{"compound": "Ruddlesden-Popper Sr3Mn2O7", "method": "DFT-r2SCAN", "lowest optical vibration at Γ [cm⁻¹]": 104}
{"compound": "YTiRuO6", "space_group": "P1, no. 1", "method": "DFT-r2SCAN", "lowest optical vibration at Γ [cm⁻¹]": 105}
{"compound": "InS", "space_group": "P6_3mc, no. 186", "method": "r2SCAN+rVV10", "lowest optical vibration at Γ [cm⁻¹]": 22, "highest vibration at Γ, with the longitudinal shift [cm⁻¹]": 316}
{"compound": "Li15Al2N2", "space_group": "P3m1", "method": "DFT-r2SCAN", "lowest optical vibration at Γ [cm⁻¹]": 8, "highest vibration at Γ, without the longitudinal shift [cm⁻¹]": 833}
{"compound": "Ti2Ta3V3O16", "space_group": "P1, no. 1", "method": "DFT-r2SCAN", "lowest optical vibration at Γ [cm⁻¹]": 78}
{"compound": "ordered W0.5Mo0.5S2", "space_group": "P-6m2, no. 187", "method": "r2SCAN+rVV10", "lowest optical vibration at Γ [cm⁻¹]": 28, "highest vibration at Γ, with the longitudinal shift [cm⁻¹]": 473, "largest principal static permittivity": 14.1}
{"compound": "SrSi2O5", "space_group": "Pnma", "method": "r2SCAN+rVV10", "lowest optical vibration at Γ [cm⁻¹]": 38, "highest vibration at Γ, with the longitudinal shift [cm⁻¹]": 1178}
{"compound": "Sm2Zr3O9", "space_group": "P-1, no. 2", "method": "DFT-r2SCAN", "lowest optical vibration at Γ [cm⁻¹]": 71, "highest vibration at Γ, with the longitudinal shift [cm⁻¹]": 795}
{"compound": "anti-CdI2-type Ta2C", "method": "DFT-r2SCAN", "lowest optical vibration at Γ [cm⁻¹]": 123, "highest vibration at Γ, without the longitudinal shift [cm⁻¹]": 653}
{"compound": "Gd2ZrO5", "space_group": "Cmcm, no. 63", "method": "DFT-r2SCAN", "lowest optical vibration at Γ [cm⁻¹]": 82}
{"compound": "RbGdTi2O6", "space_group": "Cmc21", "method": "DFT-r2SCAN", "lowest optical vibration at Γ [cm⁻¹]": 84}
{"compound": "TaV2O6", "space_group": "P1, no. 1", "method": "r2SCAN+U", "lowest optical vibration at Γ [cm⁻¹]": 161}
{"compound": "Gd2O3", "space_group": "C2/m", "method": "DFT-r2SCAN", "lowest optical vibration at Γ [cm⁻¹]": 31}
{"compound": "Ca2Ru2O7", "space_group": "Ima2, no. 46", "method": "DFT-r2SCAN", "lowest optical vibration at Γ [cm⁻¹]": 74}
{"compound": "TiV2O6", "space_group": "P2_1, no. 4", "method": "r2SCAN+U", "lowest optical vibration at Γ [cm⁻¹]": 95}
{"compound": "KGaTe2", "space_group": "C2/c, no. 15", "method": "r2SCAN+rVV10", "lowest optical vibration at Γ [cm⁻¹]": -22, "highest vibration at Γ, with the longitudinal shift [cm⁻¹]": 233}
{"compound": "VWO5", "space_group": "P-1, no. 2", "method": "r2SCAN+U", "lowest optical vibration at Γ [cm⁻¹]": 107}
{"compound": "orthorhombic Bi2SiO5", "space_group": "Cmc2_1, no. 36", "method": "DFT-r2SCAN", "lowest optical vibration at Γ [cm⁻¹]": 55, "highest vibration at Γ, without the longitudinal shift [cm⁻¹]": 1031}
{"compound": "InSb3S6", "space_group": "C2/m, no. 12", "method": "r2SCAN+rVV10", "lowest optical vibration at Γ [cm⁻¹]": 20, "highest vibration at Γ, with the longitudinal shift [cm⁻¹]": 287, "mean frequency of the polar vibrations [cm⁻¹]": 81}
{"compound": "Na14Cu7Ti5Sn2O28", "space_group": "P-1, no. 2", "method": "r2SCAN+U", "lowest optical vibration at Γ [cm⁻¹]": 59}
{"compound": "SrThP2", "space_group": "R-3m, no. 166", "method": "r2SCAN+rVV10", "lowest optical vibration at Γ [cm⁻¹]": 97, "highest vibration at Γ, with the longitudinal shift [cm⁻¹]": 301, "mean frequency of the polar vibrations [cm⁻¹]": 176}
{"compound": "Hg8Mo3O13", "space_group": "P2/c, no. 13", "method": "r2SCAN+rVV10", "lowest optical vibration at Γ [cm⁻¹]": 15, "highest vibration at Γ, with the longitudinal shift [cm⁻¹]": 935}
{"compound": "BaAg8", "space_group": "Cmcm, no. 63", "method": "DFT-PBEsol", "lowest optical vibration at Γ [cm⁻¹]": 28, "highest vibration at Γ, without the longitudinal shift [cm⁻¹]": 202, "frequency of Ba in step with its own copies [cm⁻¹]": 56}
{"compound": "Hg3MoO4", "space_group": "P2/c, no. 13", "method": "r2SCAN+rVV10", "lowest optical vibration at Γ [cm⁻¹]": 6, "highest vibration at Γ, with the longitudinal shift [cm⁻¹]": 894}
{"compound": "Cr2Ti2O7", "space_group": "P-1, no. 2", "method": "r2SCAN+U", "lowest optical vibration at Γ [cm⁻¹]": 146}
{"compound": "CaBiFeTiO6", "space_group": "R3, no. 146", "method": "r2SCAN+U", "lowest optical vibration at Γ [cm⁻¹]": 109}
{"compound": "RbTiO(NO3)3", "space_group": "P2_1, no. 4", "method": "r2SCAN+rVV10", "lowest optical vibration at Γ [cm⁻¹]": 43, "highest vibration at Γ, with the longitudinal shift [cm⁻¹]": 1638}
{"compound": "BeGaAsTe", "space_group": "P3m1", "method": "r2SCAN+rVV10", "lowest optical vibration at Γ [cm⁻¹]": 62, "highest vibration at Γ, with the longitudinal shift [cm⁻¹]": 539, "largest principal static permittivity": 10.9}
{"compound": "Ba2YSb3Te8", "space_group": "P21/m", "method": "r2SCAN+rVV10", "lowest optical vibration at Γ [cm⁻¹]": 21, "highest vibration at Γ, with the longitudinal shift [cm⁻¹]": 180, "mean frequency of the polar vibrations [cm⁻¹]": 61}
{"compound": "SrCN2", "space_group": "Pnnm, no. 58", "method": "r2SCAN+rVV10", "lowest optical vibration at Γ [cm⁻¹]": 38, "highest vibration at Γ, with the longitudinal shift [cm⁻¹]": 2174}
{"compound": "CuMgTiO4", "space_group": "Imma, no. 74", "method": "r2SCAN+U", "lowest optical vibration at Γ [cm⁻¹]": 65}
{"compound": "MgV4O9", "space_group": "P4/n", "method": "r2SCAN+U", "lowest optical vibration at Γ [cm⁻¹]": 64}